According to GGA-PBEsol, diffusion of O along the Mo(110)–TaN(0001) coincidence boundary, with N-terminated WC-type TaN (15:14 coincidence cell, rotation angle 0.4°, TaN strained by 1.4% and -0.7%) (remark: the same calculation in r2SCAN missed its lab check; an idealized interface; metastable, as the host can rebuild around the defect; the path in the bulk is nearly flat, and its top is unsure) has a change in diffusion activation energy from bulk to boundary (direction of lowest activation energy) of 1.86 eV and an effective boundary activation energy with segregation, Qgb + E_seg, minus the bulk activation energy (lowest-Q direction) of -0.30 eV.

According to HSE06 on r2SCAN geometries, an In atom (bonded to 6 O at 2.05 to 2.30 Å) in amorphous In-Ga-Zn oxide (In:Ga:Zn = 1:2:1) (defect-free, quenched sample 7) (remark: such values missed their lab check, which had only other elements; a learned potential made the glass) has a ¹¹⁵In quadrupole coupling C_Q (eQV_zz/h) of -217 MHz.

At the r²SCAN level, an O atom (bonded to 2 In, 1 Ga and 1 Zn at 1.87 to 2.36 Å) in amorphous mixed oxide of indium, gallium and zinc in the atomic proportions 2:1:1 (quenched sample no. 8, free of defects) (remark: such values missed their lab check; a learned potential made the glass) shows a ¹⁷O quadrupole coupling constant (C_Q) of -2.40 MHz and a quadrupolar asymmetry parameter ηQ of 0.55.

According to harmonic transition-state theory on rev-vdW-DF2, the O-transfer step from adsorbed CF3C(O)O to the Ir(100) surface, CF3C(O)O* → CF3CO* + O* (remark: this method missed its lab check on barriers) has a log10 of the forward rate constant in s⁻¹ at 200 °C of 7.3, a log10 of the forward rate constant in s⁻¹ at 300 °C of 8.1, a log10 of the forward rate constant in s⁻¹ at 400 °C of 8.8 and a log10 of the reverse rate constant in s⁻¹ at 300 °C, per site at unit coverages of 6.6.

At the optB86b-vdW on r2SCAN geometries level, the Fe interstitial in NbB2 (niobium diboride) (No. 191) (remark: not checked against measurements; it pushes an atom of B off its site) shows a dissolution energy of Fe, referenced to bulk Fe of 4.81 eV.

According to HSE06 (partly with r2SCAN force constants) + T-matrix, interstitial Fe in wurtzite GaN (P63mc) (charge +1, 3 unpaired electrons) (remark: not checked against measurements; the defect's scattering is probably a little low; a charged defect's resonance can depend on the cell's size; leaves out scattering by the defect's spin or reorientation) has a lowest resonant phonon-scattering frequency, sharp or broad, from the scattering phase shifts of 3.7 THz.

According to r2SCAN with half a core hole, an O atom (neighbours Ga at 1.83 Å (which has 4 O), Zn at 1.99 Å (4 O), Zn at 2.12 Å (4 O), Zn at 2.13 Å (5 O)) in amorphous Ga-Zn mixed oxide with a molar Ga-to-Zn ratio of 1:2 (pristine, quenched model 2, 1 eV broadening, energies calibrated against the measured ZnO peak) (remark: not checked against measurements; a learned potential made the glass) has an O K-edge XAS peak cross-section (1st of 3 peaks) of 0.92 Mb, an O K-edge absorption cross section at the 2nd of 3 peaks of 1.22 Mb and an O K-edge absorption cross section at the 3rd of 3 peaks of 0.55 Mb.

At the transition-state theory with Eckart tunneling on PW6B95-D3(BJ)//ωB97X-D3(BJ) (ωB97X-V for some structures) level, the gas-phase reaction MoO2Br2 + Si(NH2)4 → MoO2(NH2)Br + SiBr(NH2)3 (second reactant: a molecular model of an amino group; surface modeled: silicon nitride) (remark: not checked against measurements; the pair has a much lower bound form, so the molecule may stay on the site instead; another of the model's groups binds in the highest saddle, which may lie too low; a lower saddle may exist; overstated, as the saddle lies below the reactants) shows a log10 k at 100 °C (high-pressure limit, k in cm³ molecule⁻¹ s⁻¹) of -15.4, a log10 k at 200 °C (high-pressure limit, k in cm³ molecule⁻¹ s⁻¹) of -15.7, a log10 k at 300 °C (high-pressure limit, k in cm³ molecule⁻¹ s⁻¹) of -15.8 and a log10 k at 400 °C (high-pressure limit, k in cm³ molecule⁻¹ s⁻¹) of -15.9.

At the GGA-PBEsol level, the band of the torsion of OH bonded to Hf (one mode per cell) at the reacting site after the step Hf-O-H* + AlMe3 → Hf-O-AlMe2* + CH4 (earlier: HfCl4 binds at O-H and loses Cl as HCl, then H2O replaces the grafted group's Cl with OH, releasing HCl (three times)) on SiO2(101) (α-cristobalite, 4.9 single silanols/nm²) (A_cell = 1.6 nm²) (remark: such values missed their lab check in r2SCAN+rVV10; the product may have lower forms; less sure, as it couples to atoms that were held) shows a harm. freq. of 370 cm-1.

According to LAK on r2SCAN geometries, Zn2SnO4 (P4122) doped with W on 6.25% of the Sn sites (7.7×10²⁰ cm⁻³) (periodic neutral impurities, r2SCAN lattice of the undoped host, spin-orbit coupling neglected) (remark: not checked against measurements; dopant states pin the Fermi level, so the carrier count is an estimate) has a calculated band centre of the majority-spin W d impurity band in the band gap above the VBM of 2.09 eV, a calculated bottom of the W d level in the majority-spin channel within the bandgap, relative to the valence band maximum of 2.07 eV, a calculated E_top(W d, majority spin, in gap) − E_VBM of 2.10 eV, an occupation of the W d level in the gap, majority spin of 100 % and a PDOS weight on W of the majority-spin W-d in-gap state of 68 %.

According to RPBE, Y_1 on Ni(100) has a shortest interatomic distance to Ni at the equilibrium adsorption site (lowest in energy) of 2.62 Å, an adatom height at the lowest-energy site, relative to the outermost atom of the clean surface of 1.91 Å, a Bader charge at the most stable site of 1.32 e and an abs(ms) of the adatom from Hirshfeld partitioning, lowest-energy adsorption site of 0.24 μB.

According to rev-vdW-DF2, CH3CHNCH3 adsorbed on the (010) surface of NiSi with mixed Ni/Si termination (lattice parameters b < a < c) (remark: this method missed its lab check) has an Ead (negative = bound) of -2.23 eV and a formation energy w.r.t. CH4(g) + NH3(g) + H2(g) of 1.23 eV.

At the r2SCAN-D4//ωB97X-D3(BJ) level, the gas-phase dissociation Co(CO)(NO)(py) → Co(CO)(py) + NO (py: pyridine) (remark: not checked against measurements) shows a bond dissociation energy (BDE) at 0 K of 2.24 eV.

At the r2SCAN on HSE06 geometries level, a F atom occupying an O lattice site paired with a F atom occupying an O lattice site in B1 magnesium monoxide (charge +1, spin 1/2, about D2h symmetry, nucleus: O with 6 Mg at 2.09 to 2.12 Å, 3.64 Å from the atom with the most spin, mean of 8 alike) (remark: this charge is never the stable one) shows a spin-up minus spin-down electron count in the atom's Voronoi cell of 0.004 electrons.

At the r2SCAN ΔSCF on r2SCAN+rVV10 geometries level, a C atom (bonded to 2 H, N and C, and to Zr of the surface) of intact adsorbed Zr(NEtMe)4 on clean (-111) face of ZrO2 in the monoclinic phase (coverage 0.75 × 10¹⁴ cm⁻²) (remark: its lab check passed, but had no case like this) shows a C 1s core ionization energy (relative to the vacuum level of the surface with no adsorbate, calibrated using one experimental peak) of 290.73 eV.

According to r²SCAN, N on O's site near the interface of SiO2 on the polar faces of Al0.25Ga0.75N (2.5 Å into the amorphous SiO2 from interface 2, the N face, (000-1), of Al0.25Ga0.75N against SiO2, at a site bonded to 2 Si) (remark: one site in one model; the same calculation in HSE06 missed its lab check) has a disproportionation energy U_eff for 2 D^q → D^(q+1) + D^(q−1), q = 0 of 1.22 eV.

At the rev-vdW-DF2 on r2SCAN+rVV10 geometries level, Sr/1T-HfSe2 monolayer with one upper-face Se monovacancy (one Sr atom, no substrate) (remark: not checked against measurements; may not be converged; assumes that the spin changes freely) shows an activation energy for passing through the sheet from above, starting from the landing site of 2.95 eV and an activation energy for passing through the sheet from below, starting from the landing site of 2.68 eV.

At the DD-RSH-CAM level, the N interstitial in orthorhombic diantimony triselenide (No. 62) (remark: a lower state may be missing; this method missed its lab check) shows a (3+/1+) charge transition level above the VBM of 0.34 eV, a (3+/1+) charge transition level below the CBM of 1.04 eV, a (1+/1-) charge transition level above the VBM of 0.39 eV, a (1+/1-) charge transition level below the CBM of 0.99 eV, a (1-/3-) charge transition level above the VBM of 1.04 eV and a (1-/3-) charge transition level below the CBM of 0.33 eV.

At the HSE level, Ag on Ge's site in rutile GeO2 (P42/mnm) (charge 0, spin 1/2, about D2h symmetry, nucleus: O with 3 Ge at 1.86 to 1.89 Å, 4.38 Å from the atom with the most spin, mean of 2 alike) shows a PAW-sphere p spin population of the atom of 0.019 electrons.

According to HSE06 ΔSCF on r2SCAN geometries, an In atom (with a share of the trapped electrons; neighbours O at 2.12, 2.22 and 2.26 Å; nearest metal Zn at 3.05 Å; 1.47 Å from the defect) at an O vacancy with one H 2.8 Å away (charge -1; as H on metal; the missing O was bonded to 2 In, 1 Ga and 1 Zn; the metals nearest to the vacant site are In at 1.5 Å, In at 2.1 Å, Zn at 2.2 Å, Ga at 2.2 Å and Ga at 3.4 Å) in amorphous mixed oxide of indium, gallium and zinc in the atomic proportions 3:1:2 (remark: not checked against measurements; a learned potential made the glass; metals trap two of the electrons, and in HSE06 such forms are almost never as stable as charge +1; without the cell's charged background, about 0.2 eV higher per unit of positive charge) has an In 3d core-level binding energy shift relative to the In average in the defect-free film of -0.17 eV.

According to harmonic transition-state theory on RPBE//rev-vdW-DF2, the TaSi2(10-12) surface reaction Ta(CH3)3Cl2* → Ta(CH3)3Cl* + Cl* (Si-terminated slab, 11.8 at./nm² of preadsorbed Si) (lateral cell area: 1.53 nm²) (remark: no saddle, as the path falls straight to the products; may be too fast, as any rise to the separated fragments isn't counted) has a log10 of the reaction probability per incident gas molecule at 300 °C of -9.8.

At the HSE level, a Gd atom occupying a Te lattice site in α-tellurium(IV) oxide (No. 92) (each chemical potential set to the energy per atom of the pure element) (remark: the guest's 4f shell is frozen; not checked against measurements) shows a defect formation energy E^f for a mid-gap Fermi level of -6.86 eV, a thermodynamically stable charge state at EF = E_VBM + Eg/2 of -1 e, a formation energy E_f of the defect with charge +3 for a Fermi level at the top of the valence band of -7.77 eV, a formation energy E_f of the defect with charge +2 for a Fermi level at the top of the valence band of -7.55 eV, a formation energy E_f of the defect with charge +1 for a Fermi level at the top of the valence band of -6.68 eV and a formation energy E_f of the defect with charge -1 for a Fermi level at the top of the valence band of -4.76 eV.

According to HISS, an Al vacancy near the interface of Al2O3 on Al0.25Ga0.75N(0001) (6.0 Å into the Al0.25Ga0.75N from interface 1, the Ga face, (0001), of Al0.25Ga0.75N against Al2O3, at a site bonded to 4 N) (remark: one site in one model; shallow levels aren't counted; the defect moves or rebonds away from this site; a broken-symmetry spin state) has a preferred charge state in the p-type limit (Fermi level at the Al0.25Ga0.75N VBM) of 4 e and a q (EF at Al0.25Ga0.75N CBM) of -3 e.

At the harmonic transition-state theory on r2SCAN+rVV10//rev-vdW-DF2 level, Mo(C6H6)2* dissociation into Mo(C6H6)* and C6H6* on H-precovered Mo(321) (10.8 H/nm²) (lateral cell area: 1.67 nm²) (remark: the same calculation in rev-vdW-DF2 missed its lab check on clean surfaces' barriers; an adsorbate's ring lies on the surface, and has nearly left its metal; no saddle, and the path may rise further; may be too fast, as any rise to the separated fragments isn't counted) shows a log10 of the forward rate constant in s⁻¹ at 200 °C of 8.9, a log10 of the forward rate constant in s⁻¹ at 300 °C of 9.6 and a log10 of the forward rate constant in s⁻¹ at 400 °C of 10.2.